Calculated properties

| Crystal | Symmetry | System | Method | Remark | Result |
|---|---|---|---|---|---|
| ferric bromide (FeBr3) | R-3 | - | r2SCAN+U+rVV10 | - | Fe root mean square displacement (1D RMSD) at 298 K 0.127 Å; Br root mean square displacement (1D RMSD) at 298 K 0.135 Å |
| niobia (Nb2O5) | P21/m | - | r2SCAN+rVV10 and r2SCAN | - | vibrational frequency with the highest IR intensity 478 cm-1; highest infrared intensity among the vibrational modes 2829 km/mol; sum of IR intensities 10847 km/mol; max. polar LO freq. 1025 cm-1 |
| molybdenum sulfoselenide (MoSeS) | P-6m2 | valence-band holes | r2SCAN + spin-orbit coupling | The undoped crystal's own electrons and holes change the coefficient by 10 μV/K or more up to 10¹⁸ per cm³ at 600 K and up to 10¹⁹ at 900 K, and the second set's often at heavier doping and lower temperature too. Those values hang on the gap, and on giving electrons and holes the same relaxation time. r2SCAN usually makes a gap too narrow. HSE06 gives these bands a gap of 0.97 eV | absolute Seebeck coefficient S(T = 600 K) at doping level N = 1e+18 cm⁻³ 529 μV K⁻¹; absolute Seebeck coefficient S(T = 600 K) at doping level N = 1e+19 cm⁻³ 406 μV K⁻¹; absolute Seebeck coefficient S(T = 600 K) at doping level N = 1e+20 cm⁻³ 223 μV K⁻¹; absolute Seebeck coefficient S(T = 600 K) at doping level N = 1e+21 cm⁻³ 85 μV K⁻¹ |
| YMgInS4 | Imma | - | r2SCAN | - | Y root mean square displacement (1D RMSD) at 0 K 0.042 Å; Mg root mean square displacement (1D RMSD) at 0 K 0.063 Å; In root mean square displacement (1D RMSD) at 0 K 0.040 Å; S root mean square displacement (1D RMSD) at 0 K 0.053 Å |
| ordered In0.5Al0.5As | R3m | - | r2SCAN+rVV10 and r2SCAN | - | elastic modulus c11 121 GPa; elastic modulus c12 43.9 GPa; elastic modulus c13 37.0 GPa; elastic modulus c33 133 GPa; elastic modulus c44 30.8 GPa; elastic modulus c14 -10.7 GPa |
| half-Heusler MgCuBi | F-43m | valence-band holes | HSE06 + spin-orbit coupling | - | absolute Seebeck coefficient S(T = 900 K) at doping level N = 1e+18 cm⁻³ -8 μV K⁻¹; absolute Seebeck coefficient S(T = 900 K) at doping level N = 1e+19 cm⁻³ -8 μV K⁻¹; absolute Seebeck coefficient S(T = 900 K) at doping level N = 1e+20 cm⁻³ -7 μV K⁻¹; absolute Seebeck coefficient S(T = 900 K) at doping level N = 1e+21 cm⁻³ -1 μV K⁻¹ |
| MnGa2MoO6 | C2/c | at 300 kelvin | r2SCAN+U | - | κL ∥ a (within one 100 nm grain) 4.9 W/mK; κL along b in a single 100 nm grain 5.0 W/mK; κL ∥ c (within one 100 nm grain) 7.2 W/mK |
| AgAlSbS4 | Imma | - | r2SCAN | has imaginary modes; without LO-TO splitting | highest-frequency Γ mode without LO–TO splitting 377 cm-1 |
| Ba2PdHfO6 | Fm-3m | - | HSE06 | - | ε∞ 5.68; refractive index 2.38; optical anisotropy Δn 0.000; sub-bandgap reflectance 0.167; αel 19.8 Å³ per formula unit |
| BaGa2SiSe6 | P1 | at 600 kelvin | r2SCAN+rVV10 | - | a-axis lattice thermal conductivity 0.49 W/mK; lattice thermal conductivity along the b axis 0.53 W/mK; κph ∥ c 0.49 W/mK |
| Sc2VO4(AsO4) | I-4m2 | - | r2SCAN | - | energy above hull (E_hull) 1 meV/atom; cohesive energy (E_coh) 6.00 eV per atom; crystal density 4.09 g/cm3 |
| GaSe2 | P-1 | - | r2SCAN+rVV10 | - | average on-site IFC (Ga) 155 N/m; average on-site IFC (Se) 126 N/m |